Crystal & Space group & System & Functional & Remark & Result \\
\hline
LuCl$_3$ & P6$_3$/m & - & r²SCAN & doubtful: the cell is unstable against strain in DFT & bulk modulus 17 GPa \\
Sr$_8$SnPbO$_{12}$ & R-3 & under uniaxial strain of +2% in the [11-20] direction & SCAN+rVV10 & - & computed band gap 2.65 eV \\
BaSrAg$_2$Te$_2$F$_2$ & P4mm & - & r²SCAN & - & hole mass (harmonic mean over directions) 0.530 m_e \\
GaAl2As3 & P3m1 & - & GGA-PBEsol & - & volume 22.8 Å³/atom \\